{"formula": "NbRuLi2O6", "sg": "#146", "case": "(2-1-16)-oriented surface", "xc": "r2SCAN", "remark": "may be polar", "specific surface energy [J/m²]": 1.29}
{"formula": "ReMo7Si16", "sg": "#123", "case": "(0 0 1)-oriented surface", "xc": "PBEsol", "specific surface energy [J/m²]": 2.55}
{"formula": "Bi2Ra4O9", "sg": "#2", "case": "(0 0 1)-oriented surface", "xc": "r2SCAN", "specific surface energy [J/m²]": 0.78}
{"formula": "InGe2As", "sg": "#122", "case": "(1 0 1)-oriented surface", "xc": "r2SCAN", "specific surface energy [J/m²]": 0.67}
{"formula": "Zr3MgO4N2", "sg": "#1", "case": "(1 1 0)-oriented surface", "xc": "r2SCAN", "specific surface energy [J/m²]": 1.49}
{"formula": "K3NaAg4N4O12F4", "sg": "#6", "case": "(0 3 1)-oriented surface", "xc": "r2SCAN", "remark": "may be polar", "specific surface energy [J/m²]": 0.25}
{"formula": "MgBa2O3", "sg": "#15", "case": "(0 4 1)-oriented surface", "xc": "r2SCAN", "specific surface energy [J/m²]": 0.73}
{"formula": "CoCrErSi2", "sg": "#129", "case": "(1 1 0)-oriented surface", "xc": "r2SCAN", "specific surface energy [J/m²]": 1.85}
{"formula": "Zr2SBr2", "sg": "#194", "case": "(0001)-oriented surface", "xc": "r2SCAN+D4", "specific surface energy [J/m²]": 0.11}
{"formula": "Ta3B", "sg": "R-3c", "case": "(11-23) surface", "xc": "r2SCAN", "remark": "perhaps lowered by a distortion", "specific surface energy [J/m²]": 2.48}
{"formula": "tetragonal BaTiO3", "sg": "P4mm", "case": "(110) surface", "xc": "r2SCAN", "specific surface energy [J/m²]": 1.15}
{"formula": "Rb3KB4F16", "sg": "#6", "case": "(1 0 -1)-oriented surface", "xc": "r2SCAN", "specific surface energy [J/m²]": 0.21}
{"formula": "B4O3N2", "sg": "#43", "case": "(1 1 1)-oriented surface", "xc": "r2SCAN", "specific surface energy [J/m²]": 0.90}
{"formula": "cubic Na3PSe4", "sg": "#217", "case": "(1 0 0)-oriented surface", "xc": "r2SCAN", "specific surface energy [J/m²]": 0.29}
{"formula": "NbMoAs2", "sg": "P21/m", "case": "(101) surface", "xc": "r2SCAN", "specific surface energy [J/m²]": 1.24}
{"formula": "Zn3Te2Se", "sg": "#9", "case": "(1 3 -3)-oriented surface", "xc": "r2SCAN+rVV10", "specific surface energy [J/m²]": 0.46}